Relaxed structures from a DFT study of these cases:
- C on Si's site with added H near the interface of nitrided SiO2 on 4H-SiC(11-20)
- C on Si's site near the interface of nitrided SiO2 on 4H-SiC(11-20)

They can include metastable forms and reference structures, such as a clean host or a free molecule. Learned potentials proposed many of the starting structures, and made any amorphous part.

A periodic cell (C69H5N12O60Si106, charge -1), relaxed in r2SCAN:
252
Lattice="10.6618 0 0 0 10.0772 0 0.2082 1.0451 27.3764" pbc="T T T"
Si 2.631 0.182 0.593
C 2.717 2.147 0.558
Si 0.942 2.899 0.634
Si 8.006 0.42 0.726
Si 9.942 5.402 0.676
Si 6.189 7.833 0.707
C 6.293 9.707 0.697
Si 6.258 2.874 0.78
Si 4.578 5.305 0.776
Si 0.932 7.856 0.769
N 0.999 9.621 0.845
N 7.844 2.171 0.906
N 6.203 4.626 0.895
N 0.869 4.662 0.852
N 4.614 7.057 0.906
N 10.003 7.154 0.893
C 0.033 2.149 2.13
C 8.926 4.69 2.122
C 7.197 7.194 2.149
C 3.61 9.681 2.126
Si 0.069 0.259 2.167
Si 5.367 0.285 2.197
C 5.339 2.169 2.242
Si 3.574 2.765 2.201
Si 8.903 2.799 2.174
C 3.574 4.663 2.219
Si 1.81 5.294 2.205
Si 7.156 5.307 2.197
C 1.866 7.175 2.223
Si 3.637 7.774 2.21
Si 8.973 7.82 2.178
C 8.954 9.722 2.153
Si 2.711 0.244 3.712
Si 8.062 0.274 3.732
C 2.686 2.144 3.726
C 8.056 2.178 3.748
Si 0.91 2.777 3.724
C 0.926 4.67 3.749
Si 9.813 5.309 3.729
C 9.822 7.21 3.747
Si 6.29 7.825 3.732
C 0.93 9.713 3.737
C 6.277 9.717 3.724
Si 6.262 2.793 3.763
C 6.277 4.687 3.758
Si 4.486 5.3 3.765
C 4.508 7.201 3.767
Si 0.949 7.819 3.758
Si 0.052 0.269 5.284
Si 5.385 0.27 5.272
C 0.042 2.163 5.276
C 5.373 2.165 5.287
Si 3.591 2.781 5.279
Si 8.93 2.792 5.292
C 3.596 4.671 5.292
C 8.931 4.682 5.275
Si 1.817 5.302 5.291
Si 7.155 5.313 5.294
C 1.832 7.2 5.291
C 7.166 7.208 5.272
Si 3.611 7.826 5.296
Si 8.941 7.83 5.287
C 3.604 9.716 5.263
C 8.936 9.719 5.271
Si 2.712 0.273 6.818
Si 8.046 0.277 6.814
C 2.708 2.167 6.822
C 8.04 2.173 6.827
Si 0.931 2.79 6.824
Si 6.262 2.796 6.828
C 0.934 4.679 6.827
C 6.267 4.685 6.828
Si 4.488 5.31 6.834
Si 9.822 5.314 6.826
C 4.494 7.207 6.832
C 9.827 7.208 6.821
Si 0.942 7.829 6.831
Si 6.271 7.834 6.814
C 0.938 9.718 6.825
C 6.267 9.723 6.806
C 7.16 7.214 8.341
C 8.934 9.724 8.343
Si 5.375 10.361 8.348
C 5.372 2.177 8.355
C 10.706 2.169 8.361
Si 3.596 2.796 8.373
Si 8.928 2.798 8.374
C 3.6 4.685 8.367
C 8.934 4.687 8.366
Si 1.823 5.312 8.372
Si 7.158 5.321 8.369
C 1.83 7.208 8.362
Si 3.603 7.835 8.375
Si 8.939 7.834 8.362
C 3.598 9.726 8.358
Si 10.71 10.352 8.374
C 2.705 2.174 9.917
C 8.035 2.184 9.909
Si 0.925 2.791 9.915
Si 6.258 2.81 9.899
C 0.937 4.679 9.904
C 6.27 4.697 9.903
Si 4.493 5.321 9.911
Si 9.822 5.313 9.922
C 4.493 7.219 9.913
C 9.836 7.207 9.891
Si 0.949 7.83 9.91
Si 6.272 7.846 9.88
C 0.938 9.72 9.919
C 6.262 9.736 9.868
Si 2.711 10.354 9.916
Si 8.043 10.366 9.881
C 5.373 2.203 11.428
C 10.698 2.164 11.445
C 3.623 4.702 11.447
C 1.824 7.209 11.447
C 7.169 7.233 11.385
Si 8.952 7.849 11.42
C 8.924 9.736 11.393
Si 5.378 10.375 11.407
Si 3.583 2.811 11.47
Si 8.916 2.798 11.476
C 8.933 4.697 11.474
Si 1.827 5.303 11.452
Si 7.158 5.337 11.451
Si 3.621 7.837 11.478
C 3.594 9.736 11.458
Si 10.703 10.341 11.478
C 6.269 9.746 12.92
C 2.653 2.181 13.049
C 8.013 2.165 13.034
Si 0.864 2.748 13.035
Si 6.262 2.832 12.994
C 0.924 4.671 12.984
C 6.309 4.734 13.044
Si 4.516 5.332 13.017
Si 9.836 5.358 13.036
C 4.576 7.216 13.041
C 9.797 7.288 13.023
Si 0.962 7.815 13.029
Si 6.357 7.861 12.963
Si 8.044 10.331 12.957
Si 2.685 10.371 13.019
C 0.937 9.699 13.079
N 7.494 7.277 14.177
C 8.902 7.946 14.19
N 8.954 9.502 14.197
N 10.528 1.983 14.316
N 5.232 2.174 14.258
N 3.528 4.648 14.306
N 2.014 7.107 14.271
Si 1.904 5.357 14.439
Si 5.343 10.484 14.362
Si 3.651 2.903 14.475
Si 7.358 5.519 14.497
Si 3.586 7.846 14.508
C 3.64 9.717 14.485
Si 10.515 10.286 14.54
Si 8.977 2.808 14.55
C 9.055 4.712 14.619
H 9.33 7.658 15.158
H 3.14 10.083 15.393
O 6.329 10.097 15.57
O 1.057 4.904 15.744
H 8.362 2.284 15.788
O 6.467 5.102 15.788
O 4.2 7.368 15.938
O 3.157 2.534 15.998
Si 10.139 5.359 16.137
O 0.344 9.876 16.062
O 9.999 6.862 16.478
O 4.179 4.683 17.134
Si 6.432 10 17.148
Si 5.759 5.084 17.219
Si 3.362 3.316 17.42
O 9.719 4.444 17.462
Si 4.659 7.618 17.466
O 7.798 9.291 17.561
O 6.506 1.407 17.737
O 5.168 9.14 17.675
Si 0.5 9.912 17.687
O 5.841 6.575 17.825
O 0.424 1.388 18.13
O 1.956 3.511 18.165
O 6.456 3.997 18.188
O 1.943 9.37 18.196
O 4.293 2.478 18.465
O 3.46 7.332 18.508
O 10.092 9.113 18.615
Si 5.898 2.557 18.66
Si 9.934 4.786 19.019
Si 8.528 9.183 18.987
Si 1.018 2.546 19.068
O 0.447 5.886 19.309
Si 2.701 8.493 19.326
O 10.455 3.394 19.697
O 7.886 7.899 19.735
O 8.633 5.336 19.853
O 8.247 10.474 19.952
O 3.837 9.36 20.094
O 6.361 2.308 20.179
O 1.953 1.964 20.26
O 1.732 7.857 20.458
Si 0.651 6.69 20.692
Si 8.425 6.723 20.688
Si 7.209 1.152 20.934
O 9.876 7.266 21.191
O 6.118 10.121 21.432
Si 4.541 9.737 21.49
Si 2.379 1.76 21.782
O 1.064 5.673 21.901
O 3.759 0.967 22.013
O 7.443 6.516 21.961
O 8.059 1.91 22.103
O 1.155 0.951 22.49
O 4.324 8.491 22.504
O 2.637 3.132 22.62
O 9.657 4.115 22.636
O 6.982 4.148 22.948
Si 8.326 3.232 23.011
Si 0.18 5.133 23.145
Si 6.847 5.737 23.26
O 5.321 6.259 23.57
Si 4.952 7.837 23.833
O 10.21 6.357 23.972
O 6.401 8.502 24.044
Si 1.029 10.815 24.084
Si 2.309 3.365 24.187
O 1.177 4.496 24.241
O 8.607 2.753 24.544
O 1.929 9.562 24.523
O 10.149 10.673 24.477
O 7.717 5.949 24.624
O 1.664 2.029 24.834
O 8.883 8.237 25.045
O 7.563 10.503 25.011
O 3.589 3.751 25.084
Si 9.109 6.639 25.094
O 4.026 8.208 25.13
Si 8.9 1.31 25.192
Si 7.43 8.914 25.19
Si 2.87 9.16 25.771
Si 4.034 4.008 26.612
O 9.532 6.122 26.575
O 6.896 8.401 26.621
O 3.4 10.488 26.616
O 9.159 1.327 26.781
O 5.589 3.494 26.826
H 0.406 3.634 26.776
O 4.104 5.637 26.842
O 1.899 8.371 26.802
H 5.965 11.099 27.181

A periodic cell (C69H5N12O60Si106, charge +2, net moment 1 μB), relaxed in r2SCAN:
252
Lattice="10.6618 0 0 0 10.0772 0 0.2082 1.0451 27.3764" pbc="T T T"
Si 2.634 0.17 0.598
C 2.727 2.127 0.564
Si 0.952 2.875 0.634
Si 8.021 0.392 0.728
Si 9.954 5.382 0.68
Si 6.198 7.811 0.706
C 6.307 9.683 0.704
Si 6.272 2.846 0.779
Si 4.592 5.28 0.773
Si 0.934 7.84 0.768
N 7.857 2.143 0.913
N 0.878 4.637 0.854
N 6.215 4.598 0.899
N 4.627 7.031 0.909
N 10.012 7.132 0.903
N 1.007 9.602 0.858
C 0.046 2.12 2.138
C 8.938 4.659 2.125
C 3.622 9.652 2.13
Si 0.077 0.233 2.172
Si 5.379 0.256 2.198
C 5.352 2.138 2.248
Si 3.587 2.737 2.199
Si 8.917 2.77 2.173
C 3.587 4.634 2.221
Si 1.824 5.266 2.198
Si 7.169 5.276 2.193
C 1.877 7.146 2.218
C 7.207 7.163 2.152
Si 3.648 7.746 2.203
Si 8.981 7.792 2.178
C 8.966 9.692 2.163
Si 2.724 0.208 3.708
Si 8.073 0.238 3.731
C 2.7 2.107 3.732
Si 0.925 2.742 3.719
Si 9.827 5.272 3.719
Si 0.962 7.783 3.748
Si 6.302 7.788 3.726
C 0.944 9.676 3.746
C 6.291 9.68 3.733
C 8.069 2.14 3.755
Si 6.277 2.757 3.759
C 0.94 4.634 3.751
C 6.29 4.65 3.762
Si 4.5 5.264 3.756
C 4.521 7.165 3.768
C 9.835 7.172 3.75
Si 0.067 0.227 5.28
Si 5.399 0.227 5.268
C 0.058 2.12 5.283
C 5.388 2.121 5.296
Si 3.607 2.738 5.272
Si 8.947 2.748 5.284
C 3.611 4.628 5.295
C 8.946 4.637 5.276
Si 1.834 5.26 5.279
Si 7.171 5.27 5.283
C 1.848 7.157 5.289
C 7.181 7.164 5.279
Si 3.626 7.784 5.284
Si 8.955 7.787 5.275
C 3.62 9.673 5.272
C 8.952 9.675 5.283
C 2.726 2.118 6.831
C 8.056 2.12 6.836
Si 0.95 2.741 6.814
Si 6.279 2.746 6.819
C 0.951 4.628 6.831
C 6.282 4.634 6.833
Si 4.505 5.261 6.82
Si 9.84 5.262 6.805
C 4.513 7.158 6.833
C 9.846 7.156 6.818
Si 0.96 7.78 6.812
Si 6.287 7.784 6.804
C 0.955 9.669 6.836
C 6.284 9.672 6.821
Si 2.729 10.302 6.811
Si 8.061 10.305 6.81
Si 8.957 7.778 8.333
Si 5.394 10.305 8.342
C 0.063 2.112 8.372
C 5.391 2.12 8.369
Si 3.615 2.742 8.363
Si 8.949 2.737 8.36
C 3.618 4.63 8.373
C 8.949 4.624 8.358
Si 1.843 5.257 8.354
Si 7.177 5.263 8.35
C 1.854 7.152 8.355
C 7.183 7.157 8.352
Si 3.626 7.782 8.355
C 3.618 9.671 8.372
C 8.953 9.666 8.366
Si 0.068 10.297 8.367
C 2.726 2.115 9.932
C 8.052 2.108 9.92
Si 0.947 2.729 9.903
Si 6.278 2.748 9.888
C 0.954 4.617 9.91
C 6.287 4.635 9.906
Si 9.839 5.243 9.881
Si 4.511 5.261 9.893
C 9.859 7.141 9.867
C 4.529 7.159 9.908
Si 0.977 7.767 9.878
Si 6.298 7.782 9.87
C 0.957 9.657 9.937
C 6.284 9.671 9.895
Si 2.729 10.298 9.907
Si 8.061 10.299 9.882
C 5.397 2.146 11.448
C 8.932 4.591 11.437
Si 1.853 5.232 11.431
Si 7.171 5.26 11.425
C 1.889 7.145 11.409
C 7.207 7.161 11.421
Si 3.664 7.782 11.439
Si 8.986 7.769 11.385
C 8.961 9.655 11.447
Si 5.387 10.326 11.395
C 10.72 2.094 11.46
Si 8.937 2.707 11.452
Si 3.602 2.75 11.465
C 3.642 4.639 11.454
C 3.611 9.679 11.479
Si 10.736 10.281 11.475
C 10.031 7.051 12.741
Si 9.877 5.22 12.912
Si 6.355 7.826 12.925
Si 8.054 10.25 12.94
Si 0.902 2.662 13.028
Si 6.274 2.765 12.994
C 0.953 4.565 13.003
C 6.3 4.675 13.043
Si 4.498 5.277 13.008
C 4.614 7.162 13.031
Si 1.049 7.765 12.959
C 6.288 9.696 12.951
Si 2.716 10.315 13.032
C 2.684 2.114 13.075
C 8.037 2.083 13.071
C 0.94 9.634 13.116
N 2.064 7.101 14.22
N 5.253 2.132 14.297
N 3.499 4.619 14.33
N 7.506 7.271 14.265
Si 5.342 10.469 14.338
N 10.549 1.906 14.352
Si 1.887 5.376 14.409
N 8.858 9.341 14.405
Si 3.646 2.868 14.5
C 9.013 4.684 14.531
Si 7.295 5.394 14.466
Si 3.634 7.797 14.476
C 3.688 9.669 14.525
Si 9.007 2.743 14.556
Si 10.606 10.225 14.618
C 8.623 7.95 14.667
H 7.442 9.86 15.273
O 9.496 7.335 15.449
H 3.174 10.021 15.43
O 6.501 10.09 15.593
O 0.851 5.339 15.71
H 8.402 2.296 15.835
O 6.497 5.122 15.826
Si 9.916 5.647 15.831
O 4.234 7.271 15.884
O 3.176 2.524 16.033
O 0.39 9.827 16.136
O 4.172 4.716 17.102
Si 5.741 5.119 17.248
O 9.442 5.449 17.348
Si 6.349 10.037 17.282
Si 3.33 3.373 17.435
Si 4.576 7.598 17.427
O 5.044 9.16 17.5
O 6.295 1.465 17.735
O 7.729 9.369 17.664
O 5.799 6.622 17.837
Si 0.517 10.009 17.777
O 1.871 3.642 18.027
O 0.364 1.5 18.068
O 6.433 4.028 18.201
O 1.942 9.511 18.34
O 3.318 7.361 18.389
O 4.195 2.605 18.576
O 10.05 9.189 18.611
Si 5.806 2.639 18.742
Si 0.864 2.758 18.949
Si 9.814 5.184 18.924
Si 8.515 9.337 19.1
O 10.196 3.641 19.19
O 0.419 6.115 19.313
Si 2.731 8.518 19.366
O 8.573 5.593 19.877
O 7.846 8.104 19.874
O 4.027 9.213 20.025
O 8.249 10.679 19.954
O 6.326 2.401 20.22
O 1.647 2.303 20.276
O 1.785 7.932 20.531
Si 0.643 6.818 20.769
Si 8.409 6.919 20.819
Si 7.19 1.271 21.004
O 9.888 7.454 21.24
Si 4.537 9.806 21.448
O 6.113 10.216 21.442
O 3.662 1.066 21.622
Si 2.28 1.883 21.703
O 1.006 5.716 21.891
O 7.454 6.647 22.067
O 8.035 1.998 22.161
O 1.155 0.983 22.447
O 2.651 3.169 22.614
O 9.672 4.125 22.649
O 4.278 8.668 22.557
O 6.987 4.247 22.969
Si 8.314 3.312 23.085
Si 10.832 5.163 23.177
Si 6.813 5.822 23.328
O 5.277 6.349 23.545
Si 4.928 7.928 23.843
O 10.156 6.373 23.973
O 6.39 8.564 24.043
Si 1.009 10.855 24.052
Si 2.32 3.399 24.187
O 1.216 4.562 24.237
O 10.119 10.741 24.414
O 1.898 9.601 24.509
O 8.584 2.816 24.606
O 7.665 6.012 24.697
O 1.636 2.07 24.798
O 8.884 8.28 25.046
O 7.553 10.547 25.023
O 3.608 3.738 25.081
Si 9.085 6.68 25.127
O 4.002 8.245 25.137
Si 8.895 1.347 25.204
Si 7.427 8.956 25.195
Si 2.835 9.188 25.762
Si 4.049 3.987 26.614
O 9.536 6.129 26.581
O 6.899 8.401 26.613
O 3.384 10.501 26.609
O 9.185 1.306 26.788
O 5.6 3.465 26.83
H 0.41 3.607 26.781
O 4.116 5.614 26.843
O 1.879 8.375 26.785
H 5.976 11.078 27.191

A periodic cell (C69H5N12O60Si106, charge +2, net moment 1 μB), relaxed in r2SCAN:
252
Lattice="10.6618 0 0 0 10.0772 0 0.2082 1.0451 27.3764" pbc="T T T"
Si 2.633 0.173 0.598
C 2.726 2.13 0.56
Si 0.951 2.878 0.633
Si 8.02 0.394 0.731
Si 9.954 5.385 0.681
Si 6.198 7.813 0.707
C 6.306 9.685 0.704
Si 6.271 2.848 0.775
Si 4.591 5.282 0.77
Si 0.932 7.843 0.77
N 7.857 2.145 0.91
N 0.878 4.64 0.853
N 6.215 4.601 0.895
N 4.626 7.033 0.907
N 10.01 7.135 0.903
N 1.006 9.605 0.857
C 0.046 2.124 2.136
C 8.938 4.663 2.125
C 3.621 9.655 2.129
Si 0.077 0.236 2.172
Si 5.379 0.26 2.197
C 5.352 2.142 2.245
Si 3.588 2.741 2.196
Si 8.917 2.773 2.172
C 3.587 4.637 2.218
Si 1.825 5.269 2.197
Si 7.169 5.28 2.191
C 1.877 7.15 2.218
C 7.207 7.167 2.152
Si 3.648 7.749 2.202
Si 8.98 7.795 2.178
C 8.965 9.696 2.164
Si 2.725 0.213 3.706
Si 8.073 0.243 3.731
C 2.701 2.112 3.729
Si 0.926 2.747 3.718
C 0.941 4.639 3.75
Si 9.828 5.276 3.719
C 9.836 7.177 3.75
Si 0.962 7.788 3.748
Si 6.302 7.792 3.726
C 0.944 9.68 3.745
C 6.291 9.685 3.731
C 8.07 2.144 3.753
Si 6.278 2.761 3.757
C 6.29 4.654 3.76
Si 4.5 5.269 3.755
C 4.522 7.169 3.766
Si 0.068 0.232 5.278
Si 5.4 0.232 5.266
C 0.059 2.125 5.282
C 5.39 2.127 5.294
Si 3.608 2.744 5.269
Si 8.947 2.754 5.283
C 3.612 4.633 5.293
C 8.947 4.642 5.275
Si 1.836 5.265 5.278
Si 7.173 5.276 5.282
C 1.85 7.162 5.288
C 7.183 7.17 5.277
Si 3.627 7.789 5.283
Si 8.956 7.793 5.275
C 3.621 9.678 5.269
C 8.953 9.681 5.282
C 2.727 2.124 6.828
C 8.058 2.127 6.835
Si 0.952 2.747 6.813
Si 6.281 2.752 6.818
C 0.953 4.634 6.83
C 6.285 4.641 6.831
Si 4.507 5.268 6.818
Si 9.842 5.269 6.804
C 4.515 7.164 6.831
C 9.848 7.163 6.816
Si 0.962 7.786 6.81
Si 6.289 7.791 6.803
C 0.957 9.675 6.833
C 6.286 9.678 6.818
Si 2.731 10.308 6.808
Si 8.062 10.311 6.81
Si 7.179 5.271 8.349
Si 8.96 7.786 8.331
Si 5.396 10.312 8.34
C 0.065 2.119 8.372
C 5.393 2.128 8.366
Si 3.617 2.749 8.36
Si 8.95 2.745 8.36
C 3.621 4.637 8.371
C 8.952 4.631 8.357
Si 1.846 5.264 8.352
C 1.857 7.159 8.353
C 7.187 7.165 8.35
Si 3.63 7.789 8.354
C 3.62 9.678 8.368
C 8.955 9.673 8.364
Si 0.069 10.304 8.362
C 2.729 2.123 9.928
C 8.054 2.116 9.919
Si 0.95 2.737 9.901
Si 6.28 2.756 9.886
C 0.957 4.625 9.909
C 6.291 4.643 9.904
Si 4.517 5.269 9.891
Si 9.842 5.251 9.881
C 9.862 7.15 9.866
C 4.535 7.167 9.906
Si 0.981 7.772 9.875
Si 6.304 7.793 9.87
C 0.96 9.663 9.93
C 6.286 9.68 9.89
Si 2.734 10.305 9.903
Si 8.061 10.307 9.882
C 5.402 2.156 11.443
C 8.935 4.598 11.435
Si 1.863 5.236 11.428
Si 7.174 5.272 11.424
C 1.902 7.147 11.403
C 7.211 7.172 11.423
Si 3.676 7.791 11.439
Si 8.989 7.782 11.384
Si 5.395 10.334 11.398
C 10.719 2.101 11.462
Si 8.934 2.715 11.454
Si 3.61 2.758 11.459
C 3.65 4.647 11.454
C 3.617 9.687 11.469
C 8.953 9.671 11.451
Si 10.727 10.289 11.454
C 10.043 7.053 12.731
Si 9.883 5.227 12.904
Si 1.064 7.76 12.945
Si 6.363 7.849 12.931
C 6.276 9.709 12.948
Si 0.914 2.669 13.018
Si 6.269 2.775 13
C 0.958 4.57 13.006
C 6.308 4.691 13.042
Si 4.507 5.29 13.008
C 4.62 7.173 13.036
Si 2.734 10.325 13.02
Si 8.029 10.257 12.962
C 2.685 2.122 13.063
C 8.038 2.095 13.076
C 0.959 9.634 13.087
N 2.066 7.116 14.231
N 5.246 2.156 14.285
N 3.503 4.629 14.326
N 7.537 7.291 14.267
N 8.936 9.314 14.323
N 10.545 1.881 14.367
Si 1.899 5.385 14.41
Si 5.368 10.471 14.397
Si 3.654 2.874 14.485
C 9.024 4.695 14.526
Si 7.306 5.414 14.463
Si 3.646 7.82 14.484
C 3.676 9.685 14.505
Si 10.553 10.221 14.485
Si 8.988 2.747 14.567
C 8.641 7.994 14.651
H 3.175 10.037 15.417
O 9.532 7.376 15.48
O 6.405 10.118 15.586
O 0.862 5.347 15.718
O 6.518 5.126 15.825
Si 9.925 5.64 15.827
H 8.401 2.323 15.857
O 4.252 7.304 15.897
O 3.15 2.525 16.01
H 10.51 8.698 16.142
O 0.24 9.617 16.186
O 4.192 4.696 17.086
Si 5.76 5.098 17.246
Si 6.395 10.03 17.182
O 9.442 5.451 17.343
Si 3.357 3.352 17.415
Si 4.627 7.608 17.442
O 5.121 9.138 17.597
O 7.781 9.358 17.634
O 6.385 1.425 17.785
O 5.818 6.591 17.848
Si 0.513 9.995 17.931
O 0.409 1.496 17.989
O 1.904 3.638 18.032
O 6.448 4 18.193
O 3.347 7.345 18.387
O 1.947 9.476 18.375
O 4.221 2.558 18.532
Si 5.835 2.599 18.728
O 10.041 9.184 18.712
Si 0.883 2.759 18.926
Si 9.804 5.163 18.915
O 10.197 3.613 19.146
Si 8.453 9.326 19.108
O 0.413 6.087 19.31
Si 2.763 8.465 19.393
O 8.568 5.565 19.874
O 7.814 8.075 19.874
O 8.221 10.66 19.978
O 4.028 9.184 20.062
O 6.305 2.404 20.237
O 1.62 2.253 20.257
O 1.785 7.889 20.533
Si 0.631 6.787 20.77
Si 8.393 6.894 20.815
Si 7.165 1.272 21.018
O 9.876 7.43 21.228
Si 4.529 9.801 21.475
O 6.099 10.218 21.48
O 3.646 1.059 21.621
Si 2.261 1.868 21.7
O 0.993 5.688 21.891
O 7.446 6.622 22.067
O 8.025 1.993 22.17
O 1.141 0.966 22.446
O 2.622 3.164 22.599
O 4.262 8.67 22.587
O 9.656 4.118 22.652
O 6.971 4.234 22.989
Si 8.301 3.304 23.096
Si 10.819 5.148 23.183
Si 6.804 5.812 23.338
O 5.271 6.343 23.556
Si 4.926 7.921 23.861
O 10.151 6.367 23.971
O 6.39 8.555 24.049
Si 1.008 10.841 24.054
Si 2.314 3.392 24.181
O 1.204 4.548 24.242
O 10.12 10.733 24.422
O 1.903 9.59 24.507
O 8.585 2.811 24.615
O 7.663 6.009 24.701
O 1.643 2.058 24.792
O 8.884 8.277 25.044
O 7.553 10.543 25.023
O 3.604 3.738 25.073
Si 9.084 6.677 25.128
Si 8.895 1.341 25.21
O 4.005 8.238 25.159
Si 7.428 8.952 25.197
Si 2.834 9.186 25.768
Si 4.047 3.988 26.608
O 9.537 6.129 26.581
O 6.903 8.399 26.616
O 3.382 10.502 26.609
O 9.185 1.3 26.792
O 5.599 3.468 26.825
H 0.409 3.61 26.78
O 4.116 5.616 26.838
O 1.873 8.375 26.787
H 5.976 11.08 27.189
